Simulation summary

[rev-vdW-DF2//r²SCAN+rVV10] a-SiO2 (4.1 OH/nm²), reaction Ru(dmbd)(CO)3 → Ru(dmbd)(CO)2* + CO (Ru(dmbd)(CO)3 = tricarbonyl(2,3-dimethylbutadiene)ruthenium) at a full inhibitor layer of trimethoxy(propyl)silane (bound by Si(nPr)(OMe)3 + H* → SiC5H13O2* + CH4O; 2.8 per nm²), 1.45 nm² cell (remark: not checked against measurements; from a constrained structure, not a true saddle; one patch of a glass that a learned potential made; the slab has a lower form): energy of the transition state with respect to the separated reactants = 4.59 eV, transition-state energy relative to the adsorbed state = 5.14 eV
[r²SCAN-D4//ωB97X-D3(BJ)] gas-phase reaction e + GeCl3(OCH2CF3) → OCH2CF3⁺ + GeCl3⁻ + e (ion-pair formation, rearranged cation) (remark: not checked against measurements): thermodynamic threshold (T = 0 K) = 7.60 eV
[harmonic transition-state theory on rev-vdW-DF2] TaF4* → TaF3* + F* on the Si-terminated TaSi2(10-12) surface (remark: this method missed its lab check on barriers; the barrier may be far too high, as the path may not begin at the reactant's lowest pose): log10 of the rate constant of the forward reaction in s⁻¹ at 200 °C = 5.0, log10 of the rate constant of the forward reaction in s⁻¹ at 300 °C = 6.3, log10 of the rate constant of the forward reaction in s⁻¹ at 400 °C = 7.2, 300 °C reverse rate constant per site at unit coverages, log10(k/s⁻¹) = 8.9
[r²SCAN-D4//PBE0-D3(BJ)] gas-phase reaction Mo(NEtMe)6 + NH3 → Mo(NH2)(NEtMe)5 + HNEtMe (remark: not checked against measurements; the barrier from the reactants' complex may be much higher): enthalpy of activation at 298 K (one step, relative to separated reactants) = 246.8 kJ mol⁻¹
[rev-vdW-DF2] CH2CHC(C)O adsorbed on Ru(10-15): q_ads (Bader) = -1.02 e, Δφ on adsorption at 1.35 nm² per adsorbate = -0.05 eV, highest harmonic vibrational frequency of the adsorbate = 3127 cm⁻¹
[ωB97M-V/SMD//B3LYP-D4] third transition state in the aqueous cleavage of the Si-O bond of Si(OH)3-OSiH3 (a cluster model of SiO2) by H3PO4 with H3O⁺, 3 further explicit waters, etchant at 1 mol/L, its parts already together, associative path; at this point: Si-O breaks and H transfer: Wiberg bond index of the Si–O bond to the leaving group = 0.28, partial charge on the central Si from IAO population analysis = 1.91 e, IAO charge on the leaving O = -0.84 e
[rev-vdW-DF2] MoF6* on the Mo/N-terminated β-Mo2N(001) surface: shortest molybdenum-molybdenum bond from adsorbate to surface = 3.30 angstrom, minimum adsorbate–surface F–Mo distance = 2.07 angstrom, d_max(Mo-F) within the adsorbate = 2.08 angstrom
[scalar-relativistic r²SCAN] isolated neutral Si–Si atom pair, lowest electronic state found: relative energy E_rel of the second-lowest vs. the lowest electronic configuration found at 1.8 Å = 0.26 eV, relative energy E_rel of the second-lowest vs. the lowest electronic configuration found at 2 Å = 0.35 eV
[DFT-PBEsol] iridium in Fm-3m, chlorine interstitial at an edge dislocation with Burgers vector b = 1/2⟨110⟩, Burgers vector 1/2⟨110⟩, line along ⟨112⟩, glide plane (111), one defect per 9.4 Å of line (remark: the same calculation in r2SCAN missed its lab check in other metals): binding energy to the dislocation (positive = attractive) = 6.21 eV
[r²SCAN+rVV10] hydroxylated monoclinic-phase HfO2 (-111), OH site density 2.3 per nm² terminal plus 2.3 per nm² bridging, reaction O-H* + Hf(MeCp)2Me(OMe) → O-Hf(MeCp)Me(OMe)* + MeCpH (first ligand exchange), 1.31 nm² cell (remark: crowded by its periodic images): difference in zero-point energy between the transition state and the adsorbed state = -0.09 eV, ΔZPE of the transition state relative to the separated reactants = -0.14 eV
[transition-state theory on rev-vdW-DF2//r²SCAN+rVV10] disordered RuO2/Ru(0001) with 3.8 OH nm⁻², a stand-in for ruthenium's native oxide, reaction [C2H3O2]* + Hf(NMe2)4 → NMe2* + [C2H3O2]Hf(NMe2)3* (Hf(NMe2)4 = tetrakis(dimethylamido)hafnium) at a full inhibitor layer of acetic acid (bound by AcOH + OH* → C2H3O2* + H2O; 3.8 per nm²), 1.57 nm² cell, gas at 10 Pa (remark: not checked against measurements; from a constrained structure, not a true saddle; its electronic state is in doubt; one patch of a glass that a learned potential made; other bonds change too; with estimated vibrations): Arrhenius activation energy referenced to the adsorbed state at 250 °C = 0.14 eV, log k (base 10, k in s⁻¹) for the surface reaction from the adsorbed state at 250 °C = 11.7, log10 of the reverse rate constant in s⁻¹ at 250 °C = 9.0, log₁₀ of the forward reaction rate per surface site (s⁻¹) at 250 °C, back reaction ignored = 2.1
[RPBE//rev-vdW-DF2] SiO(a) → O(a) + Si(a) dissociation step on the Al-terminated Al3Ta(110) facet (remark: not checked against measurements): ΔrE for separately adsorbed species = -0.29 eV
[DFT-r2SCAN] non-crystalline In2O3, O atom (bonded to 4 In at 2.09 to 2.22 Å), defect-free, quenched sample 4 (remark: such values missed their lab check; a learned potential made the glass): ¹⁷O quadrupolar coupling constant C_Q = 2.75 MHz, EFG asymmetry parameter η = 0.62
[DFT-PBEsol] a (110) superlattice of rock-salt SrO and BaO, 3 and 1 cation planes in turn, stress-free, space group Pmmm, pseudocubic axes a ≤ b (remark: the same calculation in r2SCAN+rVV10 missed its lab check): polar soft-mode frequency ωSM along a = 61 cm⁻¹, soft-mode frequency ωs in the b direction = 61 cm⁻¹, soft TO mode frequency for E ∥ c = 136 cm⁻¹, soft-mode share of the a-axis lattice permittivity = 0.33, relative contribution of the soft mode to the lattice dielectric constant along b = 0.33, soft-mode fraction of the ionic dielectric constant along c = 0.74
[HSE06 on r²SCAN geometries] amorphous InGaZnO4 with a low mass density of 5.24 g cm⁻³, O atom (bonded to 1 In and 2 Zn; 3.42 Å from the defect) at an O vacancy (charge +2; the missing O was bonded to 2 In and 2 Zn; nearest metals Zn at 2.3 Å, In at 2.5 Å, Zn at 3.1 Å, Ga at 3.3 Å and In at 3.3 Å) (remark: such values missed their lab check; a learned potential made the glass): ¹⁷O quadrupolar coupling constant C_Q = 5.63 MHz
[DFT-r2SCAN] FeSi-type PtAl, r2SCAN structure: product of bulk resistivity and electron mean free path, ρ₀λ, for constant mean free path = 37.3 ×10⁻¹⁶ Ω m²
[DFT-r2SCAN] layered hexagonal (held flat) ZnO with Mg on 66.7% of the cation sites, clamped to the wurtzite phase's (0001) plane at 0% biaxial strain, one quasi-random Mg32Zn16O48 cell (remark: not checked against measurements): unit-cell edge length a = 3.263 angstrom, lattice parameter c = 4.515 angstrom
[rev-vdW-DF2] Mo(PF2)2(PF3)3(a) → Mo(PF2)(PF3)3(a) + PF2(a) on the molybdenum (110) surface (remark: this method missed its lab check; a bond is so stretched that an adsorbate may be little more than its pieces; the path may not begin at the reactant's pose): forward activation barrier from the adsorbed reactant = 0.36 eV
[r²SCAN+rVV10] amorphous SiBCN containing 8 atomic percent hydrogen (modeled as Si28B24N54C8H10), reaction Si-C + HBr → Si-Br + H-C of one molecule with one Si-C bond, at one 1.93 Å bond picked for a low transition state, with the attacked Si bonded to 3 N and 1 C, and the leaving C to 2 B and 2 Si at angles of 95°, 112° and 129° to the bond, at the transition state (remark: the glass is a bond-switching model): attacked-Si Bader charge = 2.92 e, q_Bader(leaving C) = -2.30 e, Bader charge of the bromine from the molecule = -0.42 e, net Bader charge on the transferring H = 0.21 e
[DFT-PBEsol] P42/nmc tetragonal Hf0.5Zr0.5O2, Dy on 12.5% of cation sites, compensating O vacancies on 3.12% of O sites, stress-free, one quasi-random Hf14Zr14Dy4O62 cell (remark: not checked against measurements; the tetragonal cell is distorted, and is tetragonal only on average; nearer to cubic than to tetragonal; 4f levels left out): theoretical electronic band gap (counting any defect levels) = 3.93 eV
[DFT-r2SCAN] amorphous indium-gallium oxide (2:1 In:Ga), O atom (bonded to 2 In and 1 Ga; 3.04 Å from the defect) at an O vacancy (charge +2; the missing O was bonded to 3 In and 1 Ga; nearest metals In at 2.1 Å, Ga at 2.1 Å, In at 2.4 Å, In at 2.7 Å and Ga at 3.1 Å) (remark: such values missed their lab check; a learned potential made the glass): ¹⁷O quadrupolar coupling constant C_Q = 4.33 MHz, EFG asymmetry parameter η = 0.42
[DD-RSH-CAM] 3R-MoS2 in R3m, Sn on Mo's site: most positive stable charge state = 0.00 e, lowest charge state that is stable = -2 e
[DFT-r2SCAN] molybdenum phosphide in P-6m2, freestanding 1.75 nm (0001) film, 11 atomic layers, both faces Mo-terminated (remark: this method missed its lab check on elements' work functions): electron work function = 4.11 eV
[B3LYP-D4/C-PCM with no outer waters] [MoOF6]2- in aqueous media, pentagonal bipyramidal, singlet: maximum harmonic frequency ω_max = 970 cm⁻¹
[DFT-r2SCAN] a-In–Ga–Zn–O with cation ratio In:Ga:Zn = 2:1:1, O atom (bonded to 3 In and 1 Zn; 2.77 Å from the defect) at interstitial H (charge +1; as a hydroxyl; nearest metals In at 2.6 Å, In at 2.8 Å, In at 2.8 Å, In at 3.0 Å and Ga at 3.1 Å) (remark: not checked against measurements; a learned potential made the glass; without the cell's charged background, about 0.2 eV higher per unit of positive charge; with the core hole its sign may differ): initial-state chemical shift of the O 1s binding energy from its mean in the defect-free film = -0.14 eV, defect-induced initial-state shift in the O 1s binding energy of the same atom = 0.21 eV
[r²SCAN on HSE06 geometries] diamond (carbon), v_C-N_C pair, charge -2, spin 1/2, about Cs symmetry, nucleus: C with 4 C at 1.54 to 1.56 Å, 2.46 Å from the atom with the most spin, mean of 2 alike (remark: in a test radical the isotropic part was over 25% off the all-electron value): A_iso(¹³C) = 27.9 MHz, b(¹³C) (where A∥ = a + 2b) = 3.21 MHz
[LAK on r²SCAN geometries] amorphous Ga-Zn oxide (Ga:Zn = 1:2), Zn atom (bonded to 4 O; 2.89 Å from the defect) at interstitial H (charge +1; as a hydroxyl; nearest metals Zn at 2.5 Å, Zn at 2.5 Å, Zn at 2.7 Å, Zn at 2.9 Å and Zn at 3.2 Å) (remark: such values missed their lab check; a learned potential made the glass; includes a lasting rearrangement of the glass): C_Q(⁶⁷Zn) = 33.8 MHz
[r²SCAN+rVV10//rev-vdW-DF2] reaction TiCpCl3(g) + 5 AlH3(N(CH3)3)(g) → Al3Ti(s) + AlCp(g) + AlCl3(g) + 5 N(CH3)3(g) + 15/2 H2(g) (remark: this method missed its lab check, putting depositions too far uphill): reaction energy (electronic) = 1.45 eV, reaction free energy at 200 °C with each gas at 1 bar = -3.81 eV, reaction free energy at 300 °C with each gas at 1 bar = -4.82 eV, reaction free energy at 400 °C with each gas at 1 bar = -5.83 eV
[DD-RSH-CAM] wurtzite cadmium sulfide in P6_3mc, Cr_i (remark: a lower state may be missing; less sure for a partly filled d or f shell; this method missed its lab check): (1+/2+) level relative to the valence band maximum = 1.91 eV, (1+/2+) level's depth below the conduction band minimum = 0.90 eV
[HSE06 on r²SCAN geometries] amorphous In-Ga oxide (In:Ga = 1:5), O atom (bonded to 3 Ga; 2.51 Å from the defect) at an O vacancy (charge +2; the missing O was bonded to 3 Ga; nearest metals Ga at 2.1 Å, Ga at 2.6 Å, Ga at 2.7 Å, Ga at 3.1 Å and Ga at 3.4 Å) (remark: such values missed their lab check; a learned potential made the glass; includes a lasting rearrangement of the glass): ¹⁷O quadrupolar coupling constant C_Q = 7.04 MHz
[PBEsol ΔSCF on r²SCAN+rVV10 geometries] distorted cubic TaN(100) without adsorbates, C atom (in C4F2; bonded to F and 2 C) of reacted hexafluorobutadiene (split into C4F2 (on N and Ta) and 4 × F (on Ta)), coverage 0.65 per nm² (remark: not checked against measurements; the thin slab distorts; the surface is metastable, as it has a lower form; the slab is probably too thin, so it may be 0.4 eV off; other products may be lower): core-level C 1s binding-energy shift (relative to C bonded to 2 C and F in gaseous C4F6, after adding the adsorbate-free surface's work function) = -4.46 eV
[DFT-HSE06] O vacancy near the interface of Hf0.5Zr0.5O2/SiO2 on Si(001), 1.8 Å into the amorphous Hf0.5Zr0.5O2 from interface 3, the second interface of SiO2 with Hf0.5Zr0.5O2, at a site bonded to 1 Hf + 1 Si (remark: one site in one model; one charge is only metastable; not converged with the cell's size; this method missed its lab check): thermodynamic transition level ε(+1/0) relative to the Si valence band maximum = -1.80 eV, EC − Et (+1/0, Si) = 2.92 eV, (+1/0) charge transition level above the a-Hf0.5Zr0.5O2 VBM = 1.47 eV, EC − Et (+1/0, a-Hf0.5Zr0.5O2) = 3.84 eV, (+1/0) charge transition level above the a-SiO2 VBM = 2.06 eV, EC − Et (+1/0, a-SiO2) = 5.41 eV